Computed values

With r2SCAN molecular dynamics, we obtain for the recoil ejection of Cl from the surface of initially bare Mo(110), then modified (added Cl: 10.7 per nm²) (kick along the outward normal to the Cl atom, which has 1 Cl-Mo bond to the surface and is outermost, 0.84 nm² cell at 0 K, one trajectory after a recoil of 3.488 eV) a restoring force on Cl at 13.78 fs of 1.59 eV/Å, a restoring force on Cl at 25.92 fs of 1.42 eV/Å, a restoring force on Cl at 43 fs of 1.02 eV/Å, a restoring force on Cl at 63.5 fs of 0.67 eV/Å, a restoring force on Cl at 83.49 fs of 0.46 eV/Å and a restoring force on Cl at 110.01 fs of 0.23 eV/Å.
With r2SCAN+rVV10, we obtain for the band of the Zr-O stretch of O bonded to Mo and Zr (mixed with the antisymmetric Zr-O stretch of O bonded to Mo and three Zr; Mo-O stretch of O bonded to Mo and three Zr; one mode per cell) at the reacting site after the step O-H* + MoO2Cl2 → O-MoO2Cl* + HCl on hydroxylated (-111) surface of monoclinic ZrO2 with 4.5 bridging OH groups per nm² (1.3 nm² cell) (remark: such values missed their lab check in r2SCAN+rVV10; the product may have lower forms; less sure, as it couples to atoms that were held) an ω_harm of 496 cm-1 and a harmonic frequency with H replaced by D of 498 cm-1.
Calculations on selenium-doped BAs (F-43m) with a dopant concentration of 5.7×10²⁰ atoms/cm³ (1.56% of the arsenic replaced) (periodic array of neutral dopants, at the undoped r2SCAN lattice, no spin-orbit coupling) with LAK on r2SCAN geometries (remark: the same calculation in HSE06 missed its lab check) yield a calculated band-gap change ΔEg for jellium electron doping of the pure host to the same carrier concentration of -0.004 eV, a Drude effective mass of the pure host with as many conduction electrons on a homogeneous positive background of 0.335 m0 and an unscreened Drude plasma energy with the dopants replaced by jellium at the same free-electron density of 1.53 eV.
Calculations on a Ta–N defect pair (TaHf–NO) in ferroelectric orthorhombic HfO2 (charge 0, at a 4-fold site of O, C1 symmetry) with HSE06 at r2SCAN's lattice yield a bond length r(N–Ta) in the defect centre of 1.963 Å.
With r2SCAN+rVV10 on r2SCAN geometries, we obtain for (10-10) cleavage through a layer of interstitial O in hexagonal TaN [No. 187] (WC-type structure, 2.95 O per nm² or 1 per 4 primitive cells of the plane, neutral cell, cut between atomic planes 1.70 Å apart, with N outermost on one side and Ta on the other) (remark: not checked against measurements; r2SCAN probably overstates the clean faces' magnetism) a W_sep(with O) − W_sep(pure) per O atom for rigid cleavage of -2.82 eV, an ideal cleavage strength (rigid separation, estimated at the opening where the r2SCAN stress peaks) of 54.1 GPa and a relative change in cohesive strength vs. the pure crystal (estimated at the r2SCAN peak-stress separation) of -16.7 %.
With HISS, we obtain for a Si dangling bond (backed by two Si and one O) near the interface of HfO2/SiO2 on Si(001) (model 2) (0.5 Å into the Si from interface 1, the upper (001) face of Si against SiO2, total charge 0, reaction: Si• + HF → Si-F + H) (remark: one path at one site in one model; the released atom ends up bonded, not free; an end point may not be fully relaxed; not checked against measurements) a back-reaction barrier, Eb,rev of 3.29 eV.
With PBE0-D3(BJ) on r2SCAN+rVV10 geometries, we obtain for the reaction Si-N + CH3OH → Si-OCH3 + H-N of one molecule with one Si-N bond in amorphous SiBCN with 8% H (modelled as Si28B24N54C8H10) (at one 1.79 Å bond picked as typical, with the attacked Si bonded to 4 N, and the leaving N to 3 Si at angles of 114° and 132° to the bond) (remark: barely checked against measurements; the glass is a bond-switching model; other bonds change too; this glass's gap and easiest reactions may be those of defects; probably about 0.2 eV too low, to judge by coupled cluster on molecules; the attacked bond doesn't fully break) an ETS (vs. free gas + empty glass) of 2.72 eV and a barrier height from the molecule's lowest-energy configuration adjacent to the bond of 3.39 eV.
Calculations on an unsupported (110) film with a thickness of 1.01 nm, made of cubic Nb3Al [No. 223] (11 atomic layers, both faces Nb-terminated and cut 0.92 Å above the next Al layer) with PBEsol on rescaled r2SCAN geometries (remark: this method missed its lab check on elements' work functions) yield a Φ of 3.62 eV.
Calculations on a W–La defect pair (WHf–LaHf) in ordered Hf0.5Zr0.5O2 [No. 7] (polar orthorhombic phase, Hf and Zr in alternate (001) planes, charge -1, spin 1, about C1 symmetry, nucleus: La with 8 O at 2.23 to 2.92 Å, part of the defect, 3.68 Å from the atom with the most spin) with PBEsol on HSE06 geometries yield an integrated spin magnetization in the atom's Voronoi volume of 0.007 electrons.
With ωB97X-D3(BJ), we obtain for the gas-phase protonolysis TS for MoO(CH3O)Cl3 + CH3OH → MoO(CH3O)2Cl2 + HCl (singlet path) a breaking Mo–Cl bond length of 2.87 Å, a Mo-Cl Mayer bond order (breaking bond) of 0.42, a breaking H–O bond length of 1.28 Å, a H-O Mayer bond order (breaking bond) of 0.32, an incipient Mo–O bond distance of 1.99 Å and a Mayer bond order of the incipient Mo···O bond of 0.69.
Calculations on the reaction HCOOH* → HCO* + OH* on Ru(0001) precovered with 5.9 Cl per nm² (1.02 nm² cell) with r2SCAN+rVV10//rev-vdW-DF2 (remark: not checked against measurements) yield a reaction energy with each species adsorbed separately of 0.14 eV.
Calculations on gaseous CFBrI (name: bromofluoroiodomethyl radical) with G0W0@ωB97X-D3(BJ)//ωB97X-D3(BJ) (remark: not checked against measurements) yield a BE of occupied level 7 (levels counted from the highest, degeneracies grouped) of 12.9 eV, a BE of occupied level 8 (levels counted from the highest, degeneracies grouped) of 13.2 eV, a BE of occupied level 9 (levels counted from the highest, degeneracies grouped) of 16.4 eV, a BE of occupied level 10 (levels counted from the highest, degeneracies grouped) of 16.9 eV, a BE of occupied level 11 (levels counted from the highest, degeneracies grouped) of 17.0 eV and a BE of occupied level 12 (levels counted from the highest, degeneracies grouped) of 17.6 eV.
Calculations on the gas-phase silylation ScCp2Cl + Si2H6 → Sc(SiH3)Cp2 + SiH3Cl with PBE0-D3(BJ)//ωB97X-D3(BJ) (remark: not checked against measurements; the saddle lies below the separated products) yield an enthalpy barrier at 298 K with respect to the free reactants on the singlet potential energy surface of 88.8 kJ/mol.
Calculations on interstitial C next to interstitial C in C [Fd-3m] (charge -1, C1 symmetry, atom: the defect's C with the longer distance to its nearest C, with 3 C as neighbours) with DFT-r2SCAN yield a highest single-atom vibrational wavenumber with all other atoms frozen of 1431 cm-1, a single-atom vibrational frequency along the axis of intermediate stiffness with all other atoms frozen of 1190 cm-1 and a single-atom vibrational frequency in the softest direction with all other atoms frozen of 679 cm-1.
Calculations on atomic N adsorbed on α-quartz SiO2(0001) with 9.7 F per nm² (coverage 0.70 per nm²) with r2SCAN+rVV10 (remark: not checked against measurements; at best metastable, as a reacted form is lower in r2SCAN+rVV10) yield an Ead (negative values indicate attraction to the surface) of -0.09 eV and an E(adsorbate/surface) − E(surface) − ½E(N2) of 4.70 eV.
Calculations on Na single atom on defective free-standing 1H-MoS2 monolayer with a seven-atom vacancy (1 Mo + its 6 S neighbours) (where it lands) with r2SCAN+rVV10 yield a nearest-neighbour Na–S distance of 3.29 Å.
Calculations on the etch step (*N)2(*NH)SiF + HF(g) + HF(g) → (*N)(*NH)SiF2 + *NH + HF(g) (HF breaking the Si-N back bond (to *N), with a second HF as the proton's relay) on β-Si3N4(0001) terminated with 6.0 NH2/nm² and 6.0 NH/nm² (1.50 nm² cell) with ωB97M-V//r2SCAN+rVV10 (remark: r2SCAN+rVV10 missed its lab check on barriers; a barrierless path may exist; a higher saddle may lie on the way; the saddle covers only part of the step) yield an E(TS) − E(adsorbed state) of 1.44 eV, an energy of the TS referenced to the separated reactants of -0.01 eV and a reverse barrier from the adsorbed products of 0.22 eV.
With rev-vdW-DF2, we obtain for the reaction CuI* + H* → Cu* + HI* on Al/Cu-terminated η2-CuAl(001) (axes b < c < a) (remark: this method puts whole depositions too far uphill) a reaction energy with each species adsorbed separately of 2.03 eV.
Calculations on subsurface H_i at the Si-terminated C49-TiSi2(021) surface (axes a < c < b, 1.2 H atoms/nm², most stable site up to 2.37 Å deep) with r2SCAN+rVV10 on rescaled rev-vdW-DF2 geometries (remark: the same calculation in rev-vdW-DF2 missed its lab check on pure metals; the real surface would probably be partly covered by its own adatoms) yield a hydrogen absorption energy E_abs referenced to gas-phase 1/2 H2 (negative values are exothermic) of 0.56 eV and an energy relative to adsorbed H of 0.99 eV.
Calculations on the reaction N2O* → N2* + O* on Ir(111) precovered with 1.9 (Cp) per nm² (1.61 nm² cell) with harmonic transition-state theory on rev-vdW-DF2 (remark: this method missed its lab check on clean surfaces' barriers; the layer has a lower arrangement that the search missed; counts from the reactant's rearranged layer; the top may be too high, as its layer is in a higher form than the reactant's) yield a base-10 logarithm of the per-site reverse rate constant in s⁻¹ at 300 °C and unit coverages of -5.6 and a log10 of the probability of reaction per impinging gas molecule at 300 °C, provided the layer does not block it of 0.0.
With DFT-r2SCAN, we obtain for GaSb [F-43m] (under a constant hydrostatic tension of 2 GPa, in tension along [100], other stresses relaxed, stress and strain counted from the hydrostatic state) a lateral strain in the [010] direction at 15% elongation of -2.6 %, a lateral strain in the [010] direction at 17.5% elongation of -2.8 %, a lateral strain in the [010] direction at 20% elongation of -3.0 %, a lateral strain in the [010] direction at 22.5% elongation of -3.3 %, a lateral strain in the [010] direction at 25% elongation of -3.6 % and a lateral strain in the [010] direction at 27.5% elongation of -3.9 %.
Calculations on amorphous As2Se3 with one added Ru atom (charge +1, Fermi level at mid-gap, mean over cells' lowest sites) with HSE06 on r2SCAN geometries (remark: not checked against measurements; a learned potential made the glass; the guest binds to a flaw of the glass in some cells) yield a solution energy (atomic Ru reference) of -5.47 eV.
With DFT-r2SCAN, we obtain for a N–Ge defect pair (N_i–Ge_Al) in 2H-AlN (charge +1, Cs symmetry, atom: the defect's N, with 1 N and 3 Al as neighbours) a highest single-atom vibrational wavenumber with all other atoms frozen of 941 cm-1, a single-atom vibrational frequency along the axis of intermediate stiffness with all other atoms frozen of 708 cm-1 and a single-atom vibrational frequency in the softest direction with all other atoms frozen of 429 cm-1.
Calculations on one N2 molecule in BSG oxide with a 4:15 B-to-Si atomic ratio (simulation cell Si30B8O72) (at one cell's lowest site, centred 3.21 Å from the nearest atom of the undisturbed glass, closest contact N to B 3.11 Å) with r2SCAN on r2SCAN+rVV10 geometries (remark: not checked against measurements; the glass is a bond-switching model) yield an insertion energy (from the gas phase, negative when bound) of -0.10 eV.
With DFT-r2SCAN, we obtain for Mn on Sc's site in cubic Sc2O3 [Ia-3] (on the 8a site with 6 O neighbours at a mean 2.12 Å) a Mn–O nearest-neighbour bond length for charge 0 of 1.98 Å and a Mn displacement from the ideal lattice site, charge state 0 of 0.00 Å.
Calculations on solid Sn(C8H16NS2)2(C6H5)2 (C8H16NS2 has SMILES CCCCCCN(C)C(=S)[S-], C6H5 has SMILES [c-]1ccccc1) (molecular crystal, space group C2/c, 6 formula units per primitive cell) with rev-vdW-DF2 yield an average length of the Sn–S bonds of 2.557 Å, an average length of the Sn–C bonds of 2.153 Å, a smallest intermolecular C–H separation of 2.56 Å, a smallest intermolecular S–H separation of 2.71 Å and a shortest intermolecular H···H distance of 2.16 Å.
With HSE06 on r2SCAN geometries, we obtain for a Ga atom (bonded to 4 O; 3.89 Å from the defect) at an O vacancy holding two H (charge +2; as one H on metal and a hydroxyl; the missing O was bonded to 3 In and 1 Ga; nearest metals In at 2.0 Å, In at 2.2 Å, Ga at 2.4 Å, In at 2.8 Å and In at 3.8 Å) in amorphous In-Ga oxide (In:Ga = 1:1) (remark: such values missed their lab check; a learned potential made the glass) a quadrupole interaction constant C_Q of the ⁷¹Ga nucleus of -28.8 MHz.
With r2SCAN with half a core hole, we obtain for an O atom (neighbours Ga at 1.81 Å (which has 5 O), Ga at 1.83 Å (5 O), In at 2.09 Å (6 O)) in a-InGaZnO (In:Ga:Zn = 2:3:1) (defect-free, quenched sample 6, 1 eV broadening, energy scale calibrated to ZnO's measured peak) (remark: such values missed their lab check; a learned potential made the glass) an oxygen K-edge photoabsorption onset (defined by σ reaching 0.25 Mb) of 532.34 eV, an intensity-weighted mean energy of the O K-edge absorption (528–548 eV) of 539.77 eV, an O K-edge NEXAFS peak position (1st of 3) of 534.4 eV, an energy of the 2nd of 3 maxima in the oxygen K-edge X-ray absorption spectrum of 539.5 eV and an energy of the 3rd of 3 absorption maxima at the oxygen K edge of 542.9 eV.
Calculations on the reaction Zr-O + NH3 → Zr-NH2 + H-O of one molecule with one Zr-O bond in Zr2Al2O7 glass (at one 2.17 Å bond picked as typical, with the attacked Zr bonded to 7 O, and the leaving O to 1 Al and 2 Zr at angles of 97° and 107° to the bond) with r2SCAN+rVV10 (remark: a learned potential made the glass; other bonds change too; rough, as the saddle's unstable mode wasn't resolved; the attacked bond doesn't fully break) yield a change in zero-point energy from the isolated gas molecule and empty glass to the transition state of 0.09 eV.
With DFT-HSE06, we obtain for a H–Ga defect pair (H_i–Ga_As) in ZB GaAs (charge 0, spin 1/2, about Cs symmetry, nucleus: Ga with 4 As at 2.45 to 2.46 Å, 6.08 Å from the atom with the most spin) an integrated spin magnetization in the atom's Voronoi volume of 0.022 electrons, a s-orbital spin population in the atom's PAW sphere of 0.003 electrons, an atomic p spin population ρp (PAW sphere) of 0.016 electrons and a d-projected spin magnetization within the atom's PAW sphere of 0.004 electrons.
Calculations on the aqueous oxidation of the Ge-Si bond of Ge(SiH3)3-SiH3 (a cluster model of SiGe) by ClO⁻ (3 further explicit waters, etchant at 1 mol/L, an alternative to the lowest path found, one-step oxidation) with r2SCAN-D4/SMD//B3LYP-D4 (remark: this method missed its lab check; only the oxidant's O transfer was searched, and its Cl transfer may be much faster; ωB97M-V's barriers for Ge and SiGe are far above those from measured etch rates) yield an effective activation Gibbs energy at 25 °C (maximum rise above the lowest preceding minimum, reactants included) of 55.1 kJ/mol.
With DFT-r2SCAN, we obtain for interstitial H near the interface of Al2O3 on 4H-SiC(0001) (2.4 Å into the amorphous Al2O3 from interface 2, the C face, (000-1), of 4H-SiC against Al2O3, bonded to 1 O at charge +1, bonded to 2 Al at charge -1) (remark: one site in one model; the H stays a proton, with its electrons on the stack's own atoms; its depth differs with its charge; the same calculation in HSE06 missed its lab check) a spacing of the (q/q−1) and (q+1/q) charge transition levels, U_eff = ε(q/q−1) − ε(q+1/q), at q = 0 of -4.39 eV.